First-principles data

Cu self-adatom on Cu(111) with 25 at.% Bi in the outermost layer
functional: transition-state theory on PBEsol with r²SCAN+rVV10's prefactor
remark: not checked against measurements; the added element's arrangement is assumed
Γ$_{hop}$ per path in the easiest direction at 25 °C: 80000 s⁻¹
Γ$_{hop}$ per path in the easiest direction at 100 °C: 2.5e+06 s⁻¹
Γ$_{hop}$ per path in the easiest direction at 250 °C: 1.3e+08 s⁻¹
Γ$_{hop}$ per path in the easiest direction at 400 °C: 1.1e+09 s⁻¹

a single Cu adatom on Ru(0001) with Zn in a quarter of its top layer
functional: transition-state theory on RPBE with PBEsol's prefactor
remark: not checked against measurements; the added element's arrangement is assumed
Γ$_{hop}$ per path in the easiest direction at 25 °C: 5.4e+06 s⁻¹
Γ$_{hop}$ per path in the easiest direction at 100 °C: 6.9e+07 s⁻¹
Γ$_{hop}$ per path in the easiest direction at 250 °C: 1.3e+09 s⁻¹
Γ$_{hop}$ per path in the easiest direction at 400 °C: 6.3e+09 s⁻¹

single Ni atom adsorbed on W(100)
functional: transition-state theory on RPBE with r²SCAN+rVV10's prefactor
remark: the same calculation in r2SCAN+rVV10 missed its lab check on barriers
Γ$_{hop}$ per path in the easiest direction at 25 °C: 0.010 s⁻¹
Γ$_{hop}$ per path in the easiest direction at 100 °C: 8.7 s⁻¹
Γ$_{hop}$ per path in the easiest direction at 250 °C: 19000 s⁻¹
Γ$_{hop}$ per path in the easiest direction at 400 °C: 1.4e+06 s⁻¹

single Cu adatom on the Mo(110) surface alloy with 25 at.% Si in the outermost layer
functional: transition-state theory on RPBE with r²SCAN+rVV10's prefactor
remark: not checked against measurements; the added element's arrangement is assumed
Γ$_{hop}$ per path in the easiest direction at 25 °C: 1.3e+07 s⁻¹
Γ$_{hop}$ per path in the easiest direction at 100 °C: 1.5e+08 s⁻¹
Γ$_{hop}$ per path in the easiest direction at 250 °C: 2.6e+09 s⁻¹
Γ$_{hop}$ per path in the easiest direction at 400 °C: 1.2e+10 s⁻¹

single Rh atom adsorbed on Ta(110)
functional: transition-state theory on RPBE with r²SCAN+rVV10's prefactor
remark: the same calculation in r2SCAN+rVV10 missed its lab check on barriers
Γ$_{hop}$ per path in the easiest direction at 25 °C: 150 s⁻¹
Γ$_{hop}$ per path in the easiest direction at 100 °C: 15000 s⁻¹
Γ$_{hop}$ per path in the easiest direction at 250 °C: 3e+06 s⁻¹
Γ$_{hop}$ per path in the easiest direction at 400 °C: 5.6e+07 s⁻¹

isolated Cu_ad on Rh(111) with a 1/4 ML C adlayer
functional: transition-state theory on RPBE with PBEsol's prefactor
remark: not checked against measurements; the added element's arrangement is assumed
Γ$_{hop}$ per path in the easiest direction at 25 °C: 7.1e+06 s⁻¹
Γ$_{hop}$ per path in the easiest direction at 100 °C: 9.6e+07 s⁻¹
Γ$_{hop}$ per path in the easiest direction at 250 °C: 1.9e+09 s⁻¹
Γ$_{hop}$ per path in the easiest direction at 400 °C: 9.7e+09 s⁻¹

single Ir atom adsorbed on the Co(0001) surface at a biaxial tensile strain of 3%
functional: transition-state theory on RPBE
remark: not checked against measurements
Γ$_{hop}$ per path in the easiest direction at 25 °C: 5.2e+09 s⁻¹
Γ$_{hop}$ per path in the easiest direction at 100 °C: 1.7e+10 s⁻¹
Γ$_{hop}$ per path in the easiest direction at 250 °C: 6.8e+10 s⁻¹

C adatom on bare TiN(100)
functional: transition-state theory on rev-vdW-DF2 with r²SCAN+rVV10's prefactor
remark: the same calculation in r2SCAN+rVV10 missed its lab check on barriers
Γ$_{hop}$ per path in the easiest direction at 25 °C: 2.5e-11 s⁻¹
Γ$_{hop}$ per path in the easiest direction at 100 °C: 1.2e-06 s⁻¹
Γ$_{hop}$ per path in the easiest direction at 250 °C: 0.24 s⁻¹
Γ$_{hop}$ per path in the easiest direction at 400 °C: 220 s⁻¹

single adatom of Cu on the Ir(111) substrate capped with one pseudomorphic Ru layer
functional: transition-state theory on PBEsol with r²SCAN+rVV10's prefactor
remark: not checked against measurements; the added element's arrangement is assumed; only a scale, as the barrier is under 3 kT
Γ$_{hop}$ per path in the easiest direction at 400 °C: 1.8e+11 s⁻¹

single Mo atom adsorbed on Pt(100)
functional: transition-state theory on r²SCAN+rVV10
remark: this method missed its lab check on barriers; the adatom is metastable, as it's lower once it enters or rearranges the surface
Γ$_{hop}$ per path in the easiest direction at 25 °C: 2.5e-18 s⁻¹
Γ$_{hop}$ per path in the easiest direction at 100 °C: 3.1e-12 s⁻¹
Γ$_{hop}$ per path in the easiest direction at 250 °C: 2.7e-05 s⁻¹
Γ$_{hop}$ per path in the easiest direction at 400 °C: 0.19 s⁻¹